DFT results

| compound | symmetry | system | theory | remark | result |
|---|---|---|---|---|---|
| Cu₃Sn intermetallic | Pm-3m | (111) slab, 11.0 Å thick film | PBEsol | doubtful | density of states within about 0.2 eV of the Fermi energy 0.346 states/eV per atom |
| strontium calcium copper antimonide (SrCa₃Cu₂Sb₂) | P-4m2 | - | SevenNet-l3i5+D3(BJ) (machine-learned potential) | - | E_f -0.55 eV/atom |